Calculations on an O atom (bonded to 3 In; 3.04 Å from the defect) at interstitial H (charge -1; as a hydroxyl; nearest metals Zn at 2.6 Å, In at 2.8 Å, In at 2.8 Å, Zn at 2.9 Å and Zn at 3.1 Å) in amorphous InGaZnO4 of low density (4.75 g/cm³) with LAK on r2SCAN geometries (remark: such values missed their lab check; a learned potential made the glass; it may ionize in a larger cell; metals trap two of the electrons, and in HSE06 such forms are almost never as stable as charge +1) yield a nuclear quadrupole coupling constant C_Q of ¹⁷O of 5.19 MHz.

With HSE06 on r2SCAN geometries, we obtain for an O atom (bonded to 4 In; 2.85 Å from the defect) at an O vacancy (charge 0; the missing O was bonded to 2 In and 1 Ga; nearest metals Ga at 1.8 Å, In at 2.1 Å, In at 2.6 Å, In at 3.1 Å and In at 3.2 Å) in a-InGaZnO (In:Ga:Zn = 10:1:1) (remark: such values missed their lab check; a learned potential made the glass; it may ionize in a larger cell) a nuclear quadrupole coupling constant C_Q of ¹⁷O of 2.63 MHz.

Calculations on an O atom (bonded to 4 In at 2.16 to 2.22 Å) in a-InGaZnO (In:Ga:Zn = 2:1:1) (quenched sample no. 3, free of defects) with r2SCAN with semicore states (remark: such values missed their lab check; a learned potential made the glass) yield a nuclear quadrupole coupling constant C_Q of ¹⁷O of -1.20 MHz.

Calculations on an O atom (bonded to 3 Ga; 2.65 Å from the defect) at interstitial H (charge -1; as H on metal; nearest metals Ga at 1.6 Å, Ga at 2.0 Å, Ga at 2.7 Å, Ga at 2.8 Å and Ga at 3.2 Å) in glassy Ga2O3 with HSE06 on r2SCAN geometries (remark: such values missed their lab check; a learned potential made the glass; usually not the lowest form at this charge) yield a nuclear quadrupole coupling constant C_Q of ¹⁷O of 5.49 MHz.